formula	space group	system	functional	result
Co2FeSb	Fm-3m	-	r²SCAN	ρ 9.13 g/cm3; E_hull (compound itself excluded from the hull) 217 meV atom⁻¹; cohesive energy 4.11 eV atom⁻¹; DOS(EF) 1.08 per eV per atom
NaIr(SO4)2	C2/m	-	r²SCAN	ρ 4.61 g/cm3; E_hull (compound itself excluded from the hull) -3 meV atom⁻¹; cohesive energy 4.45 eV atom⁻¹
BaSi3	I4/mmm	spin polarisation off	r²SCAN	ρ 4.12 g/cm3; cohesive energy 4.19 eV atom⁻¹; DOS(EF) 0.32 per eV per atom
Cs2SbCl6	Fm-3m	spin polarisation off	r2SCAN+rVV10	ρ 3.66 g/cm3; cohesive energy 3.06 eV atom⁻¹; DOS(EF) 0.466 per eV per atom
TaNiSi	Pnma	-	r²SCAN	ρ 11.19 g/cm3; cohesive energy 6.47 eV atom⁻¹; DOS(EF) 0.53 per eV per atom
CaCo4As3	P4/mmm	-	r²SCAN	ρ 6.96 g/cm3; cohesive energy 4.05 eV atom⁻¹; DOS(EF) 0.426 per eV per atom
LaPt3B	Pm-3m	-	PBE	ρ 14.07 g/cm3; E_hull (compound itself excluded from the hull) 215 meV atom⁻¹; cohesive energy 6.10 eV atom⁻¹; DOS(EF) 0.66 per eV per atom
Na2AgBiO4	P2/c	-	r²SCAN	ρ 6.55 g/cm3; E_hull (compound itself excluded from the hull) 48 meV atom⁻¹; cohesive energy 3.49 eV atom⁻¹
MnSn2	I4/mcm	-	PBE	ρ 8.04 g/cm3; E_hull (compound itself excluded from the hull) 33 meV atom⁻¹; cohesive energy 3.38 eV atom⁻¹; DOS(EF) 0.60 per eV per atom
Fe9Si3O16	Pm	-	r2SCAN+U	ρ 4.90 g/cm3; E_hull (compound itself excluded from the hull) 24 meV atom⁻¹
ZnS2O7	P2_1/c	spin polarisation off	r²SCAN	ρ 2.76 g/cm3; cohesive energy 4.15 eV atom⁻¹
Ba2CoNbO6	C2/c	-	r2SCAN+U	ρ 6.50 g/cm3; E_hull (compound itself excluded from the hull) 16 meV atom⁻¹